Simulation summary

With r2SCAN+rVV10, we obtain for the etch step (*O)SiF3 + Cl2(g) → *OCl + SiClF3(g) (Cl2 breaking the last Si-O back bond; once the site has reacted with 1 HF) on non-crystalline SiO2 with 4.1 F atoms per square nanometre (starting geometry around one Si atom: Si-F bonds of 1.56, 1.56 and 1.57 Å, Si-O bond of 1.60 Å, in a cell of 1.45 nm²) (remark: one patch of a glass that a learned potential made; one site of one small amorphous model; the surface is metastable, as it has a lower form) a Bader charge of the reacting O atom at the transition state of -1.34 e and a Bader charge of the reacting Si atom at the transition state of 3.34 e.